First-principles data

Compound, Case, Theory, Remark, lg(k/s⁻¹) for passage over the barrier from the adsorbed state at 100 °C, lg(k/s⁻¹) for passage over the barrier from the adsorbed state at 200 °C, lg(k/s⁻¹) for passage over the barrier from the adsorbed state at 300 °C, lg(k/s⁻¹) for passage over the barrier from the adsorbed state at 400 °C
(101)-oriented alpha-cristobalite SiO2 with a silanol number of 4.9 OH/nm2 (all single silanols), "reaction O-H* + BEt3 → O-BEt2* + C2H6 (first ligand exchange), 1.63 nm² cell", transition-state theory on HSE06-D3(BJ)//r2SCAN+rVV10 with a ωB97M-V cluster correction, r2SCAN+rVV10 missed its lab check on barriers, -1.6, 1.2, 3.1, 4.4